Computed values

compound, space group, system, theory, remark, result
cubic Co7Ge2, Im-3m, -, r2SCAN meta-GGA, -, volume 11.4 Å³ per atom
orthorhombic TiFeGe, Pnma, -, r2SCAN meta-GGA, -, largest atomic moment 2.49 μB; magnetisation 0.55 T; size of the spin polarisation at Fermi level 44 %; lead of parallel spins over the best other order 44 meV per magnetic atom
monoclinic Mg2(CH2O2N)(BO3), C2, -, r²SCAN+rVV10, -, formation energy -1.93 eV per atom
orthorhombic Li2Mn3Ga2Te8, F222, -, r2SCAN meta-GGA, -, magnetic moment 0.00 μB per atom
triclinic TiMn3Si8B48, P1, -, r2SCAN meta-GGA, -, largest atomic moment 3.94 μB; magnetisation 0.00 T; lead of parallel spins over the best other order -23 meV per magnetic atom
tetragonal CoZnPF, I4/mmm, -, r²SCAN+rVV10, -, formation energy -0.91 eV per atom
GaTiO3, P-31m, no spin, r²SCAN+U, -, volume 13.4 Å³ per atom
monoclinic SrMn3O4, C2/c, -, r²SCAN+U, -, magnetic moment 0.00 μB per atom
tetragonal LiMnAl2, P4/mmm, -, r2SCAN meta-GGA, -, formation energy -0.21 eV per atom
orthorhombic Ba3HfSe5, Pnma, -, r2SCAN meta-GGA, -, density 5.33 g/cm³; energy above competing phases 78 meV/atom; cohesive energy 4.86 eV/atom
tetragonal Zn9Ti3V4N16, P-4, -, r2SCAN meta-GGA, the magnetic order is undecided, largest atomic moment 0.27 μB; magnetisation 0.05 T; size of the spin polarisation at Fermi level 74 %; lead of parallel spins over the best other order 3 meV per magnetic atom
trigonal CaTiVCoCu, P3m1, -, r2SCAN meta-GGA, -, volume 19.3 Å³ per atom
monoclinic Cu5O4F, P21/m, -, r2SCAN meta-GGA, -, largest atomic moment 0.64 μB; magnetisation 0.00 T; size of the spin polarisation at Fermi level 0.00 %; lead of parallel spins over the best other order -34 meV per magnetic atom
Y5C, P-3m1, -, r2SCAN meta-GGA, -, volume 28.4 Å³ per atom
triclinic Ge5SiO12, P-1, -, r2SCAN meta-GGA, -, shear modulus 161 GPa; Young's modulus 401 GPa
trigonal Co3RhBi4, P-3m1, "double counting: fixed, bands: r2scan, kelvin: 600", "r²SCAN+DMFT at 600 K with a fixed double counting, paramagnetic", -, paramagnet's gap by DMFT 0.0 eV; paramagnet's largest lasting local moment along one axis by DMFT 0.67 μB; largest instantaneous local moment along one axis by DMFT 1.50 μB